Calculated properties

We ran DFT (PBEsol) on Ba2NbSnSe6 (P4/mmm) and found that its formation energy from the elements is -1.03 eV per atom.
We ran r²SCAN+D3(BJ) on LuAuSSe (I41md) (remark: doubtful: it includes the strain energy of another functional's geometry) and found that its formation energy from the elements is -1.22 eV per atom.
When PtSTe (P-6m2, hexagonal) is calculated with DFT-LDA (remark: doubtful: it includes the strain energy of another functional's geometry), the formation energy from the elements is 0.00 eV per atom.
We ran r2SCAN meta-GGA on Ga2Pt3Ti3B (Amm2, orthorhombic) (remark: doubtful: it includes the strain energy of another functional's geometry) and found that its formation energy from the elements is -0.62 eV per atom.
We ran r2SCAN meta-GGA on Hf2TiO6 (Immm) and found that its formation energy from the elements is -3.57 eV per atom.
When HgSnS2 (P4mm, tetragonal) is calculated with rev-vdW-DF2, the formation energy from the elements is -0.18 eV per atom.
When In3Li (P63/mmc, hexagonal) is calculated with revPBE, the formation energy from the elements is -0.13 eV per atom.
When ordered Zr0.25Ti0.75O2 (C222, orthorhombic) is calculated with DFT (PBEsol) (remark: doubtful: it includes the strain energy of another functional's geometry), the formation energy from the elements is -3.22 eV per atom.
When Al2GaN3 (Cm, monoclinic) (Cm-ordered, unlike-pair fraction 50%) is calculated with DFT (PBE), the formation energy from the elements is -1.09 eV per atom.
When AgTi3 (Pm-3n, cubic) is calculated with r2SCAN meta-GGA, the formation energy from the elements is 0.02 eV per atom.
We ran DFT (PBE) on NiIrTi2Si4 (Pm, monoclinic) (remark: doubtful: it includes the strain energy of another functional's geometry) and found that its formation energy from the elements is -0.47 eV per atom.
When AlCoMnNb (F-43m, cubic) is calculated with DFT-LDA, the formation energy from the elements is -0.38 eV per atom.
Experiment gives RuSi (phase not stated) a formation enthalpy of -67 kJ/mol (298 K). We ran DFT (PBEsol) on FeSi-type RuSi (P213, cubic) and found that its formation energy from the elements is -0.70 eV per atom.
When HfSSe (P3m1) (P3m1 order with 38% unlike pairs) is calculated with MACE-MPA-0+D3(BJ) (machine-learned potential), the formation energy from the elements is -1.53 eV per atom.
We ran vdW-DF-C09 on CoNiCu2 (P4mm) (remark: doubtful: it includes the strain energy of another functional's geometry) and found that its formation energy from the elements is 0.05 eV per atom.
We ran revPBE+D3 on ordered HgS0.75Se0.25 (P3m1, trigonal) and found that its formation energy from the elements is -0.14 eV per atom.
We ran DFT (PBE) on Hf3Ta2Al3 (P63/mcm) (remark: doubtful: it includes the strain energy of another functional's geometry) and found that its formation energy from the elements is -0.32 eV per atom.
We ran DFT (PBE) on LiTe2O6 (Fd-3m, cubic) and found that its formation energy from the elements is -0.93 eV per atom.
When PtTlCsCl3Br3 (R3m, rhombohedral) is calculated with DFT-LDA, the formation energy from the elements is -1.24 eV per atom.
When La2Ag17 (R-3m) is calculated with PET-OMat-S (machine-learned potential), the formation energy from the elements is -0.11 eV per atom.
We ran DFT (PBEsol) on CoRh (Pm-3m, cubic) (remark: doubtful: it includes the strain energy of another functional's geometry) and found that its formation energy from the elements is 0.22 eV per atom.
We ran DFT (PBE) on MoSeTe (P-3m1, trigonal) (remark: doubtful: it includes the strain energy of another functional's geometry) and found that its formation energy from the elements is -0.37 eV per atom.
We ran r2SCAN meta-GGA on Bi2Pt (P-3m1, trigonal) (initialized in the P-3m1 phase) (remark: doubtful: it includes the strain energy of another functional's geometry) and found that its formation energy from the elements is -0.22 eV per atom.
Experimentally, HfO2 (phase not stated) has a formation enthalpy of -271 kcal/mol (298 K). We ran r2SCAN meta-GGA on anatase HfO2 (I41/amd, tetragonal) and found that its formation energy from the elements is -3.77 eV per atom.
We ran DFT (PBE) on SnCuAg2 (Pmm2, orthorhombic) and found that its formation energy from the elements is 0.06 eV per atom.
In the lab, RuS2 (cubic, Pa-3) shows a formation enthalpy of -0.7113 eV/atom (298 K). We ran PBE+D3(BJ) on RuS2 (P-3m1, trigonal) and found that its formation energy from the elements is -0.32 eV per atom.
We ran PET-OMat-S (machine-learned potential) on Au2Ga2SSe3 (P3m1) (remark: doubtful: it includes the strain energy of another functional's geometry) and found that its formation energy from the elements is -0.14 eV per atom.
When BePbS2 (P3m1, trigonal) is calculated with r2SCAN meta-GGA, the formation energy from the elements is -0.68 eV per atom.
When TaPb2LaO6 (Pmm2, orthorhombic) is calculated with SevenNet-l3i5 (machine-learned potential), the formation energy from the elements is -2.25 eV per atom.
We ran PET-MAD-S 1.6 (machine-learned potential) on Th2Ge (I4/mcm, tetragonal) and found that its formation energy from the elements is -0.65 eV per atom.
We ran DFT (PBE) on ordered Sc0.75In0.25N (Pm-3m, cubic) and found that its formation energy from the elements is -1.37 eV per atom.
When LaTaO4 (P-4m2) is calculated with DFT (PBEsol), the formation energy from the elements is -3.02 eV per atom.